Calculated properties

adsorbed Ir(c-CCHCHCHCH)(CO)2 on Ir(211); rev-vdW-DF2 (remark: this method missed its lab check); formation energy (against Ir(s), CH4(g), H2O(g) and H2(g)): 5.45 eV
clean Mo(110) surface, reaction MoOF4 → MoOF3* + F* at a full inhibitor layer of bis(dimethylamino)dimethylsilane (bound by SiMe2(NMe2)2 → SiC6H17N2* + ½ H2; 2.0 per nm²), cell footprint 1.54 nm²; r2SCAN+rVV10 (remark: the inhibitors move aside, over an unknown barrier); Bader charge of the reacting F atom at the transition state: -0.75 e
(101) surface of α-cristobalite SiO2 with 4.9 Q³ silanols per nm², reaction O-Si(OEt)3* + H → O-Si(OEt)2(OCHMe)* + H2 (hydrogen abstraction by a radical; following O-H* + Si(OEt)4 → O-Si(OEt)3* + EtOH; the grafted Si is bonded to one O of the surface), calculated in a cell of 1.63 square nanometers; rev-vdW-DF2//r2SCAN+rVV10 (remark: not checked against measurements); reaction energy (from the separated reactants to the separated products): -0.39 eV; reaction energy (from the separated reactants to the adsorbed products, before desorption): -0.45 eV; desorption energy of the gaseous product: 0.05 eV
wurtzite GaN co-doped with Li (16.7% of cation sites) and Nb (16.7% of cation sites), unstressed, disorder represented by a single Ga32Li8Nb8N48 quasirandom cell; HSE06 hybrid DFT (remark: not checked against measurements); longitudinal sound speed along c at open circuit: 5.96 km/s